| Compound | Space group | Case | Method | Result | experimental value |
|---|---|---|---|---|---|
| super-tetragonal bismuth iron oxide | - | biaxial ε_∥ = +3%, (001) plane | rev-vdW-DF2 | unit-cell edge length a 3.826 Å; c-axis lattice parameter 4.539 Å; density 7.817 g/cm^3; nearest-neighbor distance averaged over all atoms 2.005 Å; shortest Fe–neighbor distance in the first coordination shell 1.845 Å; first-shell Fe bond distance (max.) 1.996 Å | unstrained BiFeO3 (R3c): density = 8.37 g/cm³ |
| WVO4 | P21/c | spins ferromagnetic | PBE | unit-cell edge length a 5.570 Å; length of lattice vector b 4.731 Å; c-axis lattice parameter 5.609 Å; density 7.503 g/cm^3; nearest-neighbor distance averaged over all atoms 1.969 Å; cell angle beta (conventional cell) 116.5 degrees | - |